DFT results

| Compound | System | Method | Bader charge of Ga (average) [e] | Bader charge of Mg (average) [e] | Bader charge of Si (average) [e] | Bader charge of N (average) [e] |
|---|---|---|---|---|---|---|
| layered hexagonal (held flat) GaN with Mg on 16.7% of the cation sites and Si on 16.7% of the cation sites | clamped to the wurtzite phase's (0001) plane at +2% biaxial strain, one quasi-random Ga32Mg8Si8N48 cell | r2SCAN+rVV10 | 1.70 | 1.71 | 3.13 | -1.94 |